Computed values

With r2SCAN on HSE06 geometries, we obtain for the Fe_Ga-Cd_Ga associate in wurtzite GaN in #186 (charge -1, spin 5/2, about Cs symmetry, nucleus: Ga with 4 N at 1.94 to 1.95 Å, 3.17 Å from the atom with the most spin, mean of 2 alike, the higher in isotropic coupling's size of 2 such) a ⁶⁹Ga quadrupolar coupling constant CQ of 1.50 MHz and a Voronoi spin population of the atom of 0.009 electrons.